Within ωB97M-V//r2SCAN+rVV10, the reaction [C6H5O]* + Ru(EtCp)2 → EtCp* + [C6H5O]Ru(EtCp) (Ru(EtCp)2 = bis(ethylcyclopentadienyl)ruthenium) at a full inhibitor layer of phenol (bound by phenol + OH* → C6H5O* + H2O; 4.1 per nm²), less one molecule per cell, on amorphous SiO2 film surface with an areal OH density of 4.1/nm² (lateral cell area: 1.45 nm²) (remark: not checked against measurements; from a constrained structure, not a true saddle; one patch of a glass that a learned potential made; the slab has a lower form) is found to have a saddle-point energy relative to the isolated reactants of 3.62 eV and a reaction barrier from the adsorbed state of 4.70 eV. The reaction [C4H9S]* + MoO2(acac)2 → acac* + [C4H9S]MoO2(acac) (MoO2(acac)2 = bis(acetylacetonato)dioxomolybdenum) at a full inhibitor layer of butanethiol (bound by BuSH → C4H9S* + ½ H2; 5.6 per nm²), less one molecule per cell, on clean TiN(100) (lateral cell area: 1.78 nm²) was studied in optB88-vdW//r2SCAN+rVV10 (remark: not checked against measurements; a higher saddle may lie on the way; a structure isn't fully relaxed; from a constrained structure, not a true saddle; the reference layer relaxed to a lower form), where its saddle-point energy relative to the isolated reactants equals 2.47 eV. The reaction O-H* + InCp → O-In* + CpH (InCp = (cyclopentadienyl)indium) at a full inhibitor layer of (dimethylamino)trimethylsilane (bound by SiMe3(NMe2) + H* → SiC3H9* + C2H7N; 2.5 per nm²), less one molecule per cell, on amorphous HfO2 film surface with an areal OH density of 6.7/nm² (A = 1.19 nm², P = 10 Pa) was studied in transition-state theory on HSE06-D3(BJ)//r2SCAN+rVV10 (remark: not checked against measurements; one patch of a glass that a learned potential made; with estimated vibrations), where its lg(r_net / s⁻¹) per site, competing pathways excluded, T = 150 °C equals 1.3, its lg(r_net / s⁻¹) per site, competing pathways excluded, T = 250 °C equals 1.1 and its lg(r_net / s⁻¹) per site, competing pathways excluded, T = 350 °C equals 1.1.